Calculations on Mo1 O7 W1 Zr1 (P2_1, monoclinic) with r²SCAN+rVV10 yield an energy of formation of -2.7 eV/atom.